{"formula": "zinc-blende GaN", "sg": "F-43m", "case": "-1.2% biaxial strain in the (110) plane", "xc": "DFT-PBE", "lowest optical-branch frequency at the BZ center (negative for an imaginary mode) [cm⁻¹]": 525.7}
{"formula": "InAlO3", "sg": "P63/mmc", "case": "-1% axial strain in the [0001] direction", "xc": "DFT-PBEsol", "lowest optical-branch frequency at the BZ center (negative for an imaginary mode) [cm⁻¹]": 92.23, "average electronic part of the relative permittivity": 3.943, "mean long-wavelength refractive index": 1.986, "optical birefringence (extraordinary minus ordinary)": -0.056}
{"formula": "LaLuO3", "sg": "P-3m1", "xc": "MACE-MPA-0 (machine-learned potential)", "lowest optical-branch frequency at the BZ center (negative for an imaginary mode) [cm⁻¹]": 49.10}
{"formula": "CSiO4", "sg": "P21", "xc": "DFT-PBEsol", "lowest optical-branch frequency at the BZ center (negative for an imaginary mode) [cm⁻¹]": 128.1}